| Formula | Symmetry | Method | Remark | Energy of formation [eV per atom] |
|---|---|---|---|---|
| MnBPb | P21/m, monoclinic | DFT (r2SCAN) | doubtful: the cells may be in different spin or electronic states, so their differences needn't come from the stated change | 0.2 |